Computed values

Calculations on dimethylbis(methylcyclopentadienyl)hafnium adsorbed on a full inhibitor layer of bis(dimethylamino)dimethylsilane (bound by SiMe2(NMe2)2 + H* → SiC4H12N* + C2H7N; 1.7 per nm²) on amorphous HfO$_2$ with 6.7 OH/nm² (1.19 nm² cell, gas at 10 Pa) with transition-state theory on r2SCAN+rVV10 (remark: not checked against measurements; crowded by its periodic images; one patch of a glass that a learned potential made; with estimated vibrations) yield a log10(θ) at adsorption-desorption equilibrium for the intact molecule, 250 °C, reactions ignored of -8.9.
Calculations on MoO2Cl2 adsorbed on a full inhibitor layer of (diethylamino)trimethylsilane (bound by SiMe3(NEt2) + H* → SiC3H9* + C4H11N; 2.7 per nm²) on amorphous Al2O3 with 7.2 OH per nm² (1.11 nm² cell, gas at 10 Pa) with transition-state theory on rev-vdW-DF2//r2SCAN+rVV10 (remark: not checked against measurements; one patch of a glass that a learned potential made; the slab has a lower form; with estimated vibrations) yield a log10(θ) at adsorption-desorption equilibrium for the intact molecule, 400 °C, reactions ignored of -11.4.
Calculations on Mo(C6H6)2 adsorbed on a full inhibitor layer of bis(dimethylamino)dimethylsilane (bound by SiMe2(NMe2)2 + H* → SiC4H12N* + C2H7N; 2.1 per nm²) on amorphous SiO$_2$ with 4.1 OH/nm² (1.45 nm² cell, gas at 10 Pa) with transition-state theory on r2SCAN+rVV10 (remark: not checked against measurements; a structure isn't fully relaxed; one patch of a glass that a learned potential made; the slab has a lower form; with estimated vibrations) yield a log10(θ) at adsorption-desorption equilibrium for the intact molecule, 250 °C, reactions ignored of -6.5.
With transition-state theory on optB88-vdW//r2SCAN+rVV10, we obtain for MoCl5 adsorbed on a full inhibitor layer of dichlorodimethylsilane (bound by SiMe2Cl2 → SiC2H6* + 2 Cl*; 2.0 per nm²) on bare W(110) (1.48 nm² cell, gas at 10 Pa) (remark: not checked against measurements; the inhibitors move aside, over an unknown barrier; with estimated vibrations) a log10(θ) at adsorption-desorption equilibrium for the intact molecule, 400 °C, reactions ignored of 0.0.
Calculations on bis(cyclopentadienyl)dihydridomolybdenum adsorbed on a full inhibitor layer of acetic acid (bound by AcOH → C2H3O2* + ½ H2; 5.6 per nm²), less one molecule per cell, on clean TiN(100) (1.78 nm² cell, gas at 10 Pa) with transition-state theory on rev-vdW-DF2//r2SCAN+rVV10 (remark: not checked against measurements; with estimated vibrations) yield a log10(θ) at adsorption-desorption equilibrium for the intact molecule, 250 °C, reactions ignored of -4.3.
With transition-state theory on r2SCAN+rVV10, we obtain for bis(cyclopentadienyl)dihydridomolybdenum adsorbed on β-Si3N4(0001) with 6.0 OH and 6.0 NH per nm² (1.50 nm² cell, gas at 10 Pa) (remark: not checked against measurements; the slab has a lower form) a log10(θ) at adsorption-desorption equilibrium for the intact molecule, 250 °C, reactions ignored of -6.0.
Calculations on RuO4 adsorbed on a full inhibitor layer of aniline (bound by aniline → C6H6N* + ½ H2; 1.9 per nm²), less one molecule per cell, on clean (0001) surface of ruthenium (1.57 nm² cell, gas at 10 Pa) with transition-state theory on rev-vdW-DF2//r2SCAN+rVV10 (remark: not checked against measurements; with estimated vibrations) yield a log10(θ) at adsorption-desorption equilibrium for the intact molecule, 250 °C, reactions ignored of 0.0.
With transition-state theory on r2SCAN+rVV10, we obtain for CF3COOH adsorbed on clean (110) surface of molybdenum (1.12 nm² cell, gas at 10 Pa) a log10(θ) at adsorption-desorption equilibrium for the intact molecule, 250 °C, reactions ignored of 0.0.
With transition-state theory on rev-vdW-DF2//r2SCAN+rVV10, we obtain for bis(ethylcyclopentadienyl)ruthenium adsorbed on a full inhibitor layer of 2,2,6,6-tetramethyl-3,5-heptanedione (enol) (bound by Hthd → C11H19O2* + ½ H2; 1.3 per nm²) on clean (111) surface of copper (1.48 nm² cell, gas at 10 Pa) (remark: not checked against measurements; the inhibitors move aside, over an unknown barrier; with estimated vibrations) a log10(θ) at adsorption-desorption equilibrium for the intact molecule, 250 °C, reactions ignored of -8.9.
With transition-state theory on r2SCAN+rVV10, we obtain for MoO2Cl2 adsorbed on a full inhibitor layer of trimethoxy(propyl)silane (bound by Si(nPr)(OMe)3 + H* → SiC5H13O2* + CH4O; 2.0 per nm²) on amorphous TiO$_2$ with 4.1 OH/nm² (1.46 nm² cell, gas at 10 Pa) (remark: not checked against measurements; one patch of a glass that a learned potential made; with estimated vibrations) a log10(θ) at adsorption-desorption equilibrium for the intact molecule, 400 °C, reactions ignored of -3.8.
With transition-state theory on rev-vdW-DF2//r2SCAN+rVV10, we obtain for MoO2Cl2 adsorbed on a full inhibitor layer of trimethoxy(propyl)silane (bound by Si(nPr)(OMe)3 + H* → SiC5H13O2* + CH4O; 2.3 per nm²), less one molecule per cell, on hydroxylated monoclinic ZrO$_2$(-111) facet bearing 4.5 bridging OH groups per square nanometer (1.33 nm² cell, gas at 10 Pa) (remark: not checked against measurements; with estimated vibrations) a log10(θ) at adsorption-desorption equilibrium for the intact molecule, 400 °C, reactions ignored of -0.1.
With transition-state theory on r2SCAN+rVV10, we obtain for tricarbonyl(trimethylenemethane)ruthenium adsorbed on a full inhibitor layer of butanethiol (bound by BuSH → C4H9S* + ½ H2; 5.4 per nm²), less one molecule per cell, on bare Pt(111) (1.67 nm² cell, gas at 10 Pa) (remark: not checked against measurements; with estimated vibrations) a log10(θ) at adsorption-desorption equilibrium for the intact molecule, 250 °C, reactions ignored of -9.0.
With transition-state theory on ωB97M-V//r2SCAN+rVV10, we obtain for bis(dimethylamino)dimethylsilane adsorbed on amorphous WO3 with 4.1 OH per nm² (a model of tungsten's native oxide) (1.46 nm² cell, gas at 10 Pa) (remark: not checked against measurements; one patch of a glass that a learned potential made) a log10(θ) at adsorption-desorption equilibrium for the intact molecule, 250 °C, reactions ignored of -6.2.
Calculations on tricarbonyl(trimethylenemethane)ruthenium adsorbed on a full inhibitor layer of aniline (bound by aniline → C6H6N* + H*; 4.5 per nm²), less one molecule per cell, on clean C54-TiSi$_2$(001) (1.57 nm² cell, gas at 10 Pa) with transition-state theory on r2SCAN+rVV10 (remark: not checked against measurements; the slab has a lower form; with estimated vibrations) yield a log10(θ) at adsorption-desorption equilibrium for the intact molecule, 250 °C, reactions ignored of -8.3.